| Formula | System | Theory | Remark | Smallest-magnitude principal value of the ⁷Li hyperfine tensor [MHz] | Intermediate-magnitude principal value of the ⁷Li hyperfine tensor [MHz] | ⁷Li A-tensor eigenvalue with the largest absolute value [MHz] |
|---|---|---|---|---|---|---|
| silicon (Si) | nearest-neighbor Pt_Si–Li_i pair, charge 0, spin 1/2, about C1 symmetry, nucleus: Li with 9 Si at 2.44 to 2.76 Å and 1 Pt at 2.50 Å, part of the defect, 2.5 Å from the atom with the most spin | HSE06 | the ground state is unsure | -0.09 | 0.39 | -1.61 |